DFT results

Formula	Symmetry	Case	Method	Remark	Result
2H-WSe2	P63/mmc	N on Se's site next to P on Se's site	HSE	-	association energy for (N_Se-P_Se)⁰ formed from N_Se⁰ + P_Se⁰ (energy released on pairing) 0.22 eV; association energy for (N_Se-P_Se)⁻ formed from N_Se⁰ + P_Se⁻ (energy released on pairing) -0.01 eV
wurtzite aluminum nitride	P63mc, #186	defect pair of substitutional zinc on the aluminum site and substitutional oxygen on the nitrogen site	HSE	-	association energy for EF at the VBM (energy released on pairing) 0.26 eV; association energy for EF at midgap (energy released on pairing) 1.09 eV; association energy for EF at the CBM (energy released on pairing) 0.18 eV; association energy for neutral pair from neutral constituents (energy released on pairing) 5.50 eV
wurtzite gallium nitride	-	defect pair of substitutional carbon on the nitrogen site and substitutional aluminum on the gallium site	HSE	-	association energy for EF at midgap (energy released on pairing) -0.25 eV; association energy for EF at the CBM (energy released on pairing) -0.25 eV; association energy for neutral pair from neutral constituents (energy released on pairing) -0.21 eV
beta-gallium oxide	-	defect pair of substitutional lithium on the gallium site and substitutional calcium on the gallium site	r²SCAN	the host may rearrange around Ca_Ga–Li_Ga(+1)	association energy for (Ca_Ga-Li_Ga)⁺ formed from Ca_Ga⁰ + Li_Ga⁺ (energy released on pairing) 1.01 eV
zircon-type hafnium silicate	-	defect pair of a silicon-on-hafnium antisite defect and substitutional fluorine on the oxygen site	HSE	the host may rearrange around Si_Hf(+2)	association energy for EF at the VBM (energy released on pairing) 0.39 eV
monoclinic zirconia	P21/c, #14	defect pair of substitutional lanthanum on the zirconium site and substitutional aluminum on the zirconium site	HSE	-	association energy for (Al_Zr-La_Zr)²⁻ formed from Al_Zr⁻ + La_Zr⁻ (energy released on pairing) 0.39 eV
h-boron nitride	P63/mmc, #194	defect pair of a nitrogen vacancy defect and substitutional aluminum on the boron site	HSE	Al_B–v_N(-1) has rearranged away from the named sites	association energy for (Al_B-v_N)⁻ formed from Al_B⁰ + v_N⁻ (energy released on pairing) 3.41 eV
IGZO (InGaZnO4)	P2/m, #10	defect pair of a zinc vacancy defect and substitutional aluminum on the zinc site, chemically ordered alloy	HSE	the host may rearrange around Al_Zn–v_Zn(+2); a lower state of Al_Zn–v_Zn(+2) may be missing; the host may rearrange around v_Zn(+1); a lower state of v_Zn(+1) may be missing	association energy for EF at the VBM (energy released on pairing) 0.14 eV
rhombohedral lanthanum aluminate	-	defect pair of a hydrogen interstitial defect and an aluminum vacancy defect	HSE	the host may rearrange around v_Al–H_i(+1)	association energy for (v_Al-H_i)⁺ formed from v_Al⁰ + H_i⁺ (energy released on pairing) 1.84 eV
3C-SiC	F-43m	P on Si's site next to a vacancy of C	HSE	-	association energy for (P_Si-v_C)³⁺ formed from P_Si⁺ + v_C²⁺ (energy released on pairing) -0.93 eV; association energy for (P_Si-v_C)²⁺ formed from P_Si⁺ + v_C⁺ (energy released on pairing) 0.14 eV; association energy for (P_Si-v_C)⁺ formed from P_Si⁺ + v_C⁰ (energy released on pairing) 0.87 eV; association energy for (P_Si-v_C)⁰ formed from P_Si⁺ + v_C⁰ + e⁻ (energy released on pairing) 0.99 eV
polar orthorhombic hafnium oxide	Pca21, #29	defect pair of substitutional titanium on the hafnium site and substitutional strontium on the hafnium site	PBE0	-	association energy for (Sr_Hf-Ti_Hf)²⁻ formed from Sr_Hf²⁻ + Ti_Hf⁰ (energy released on pairing) 0.30 eV; association energy for (Sr_Hf-Ti_Hf)³⁻ formed from Sr_Hf²⁻ + Ti_Hf⁻ (energy released on pairing) -0.16 eV; association energy for (Sr_Hf-Ti_Hf)⁴⁻ formed from Sr_Hf²⁻ + Ti_Hf²⁻ (energy released on pairing) -0.65 eV
zinc-blende gallium arsenide	F-43m, #216	defect pair of a gallium vacancy defect and an arsenic-on-gallium antisite defect	HSE	As_Ga–v_Ga can rearrange into a lower defect; v_Ga can rearrange into a lower defect	association energy for EF at midgap (energy released on pairing) 1.59 eV; association energy for EF at the CBM (energy released on pairing) 0.52 eV; association energy for neutral pair from neutral constituents (energy released on pairing) 1.99 eV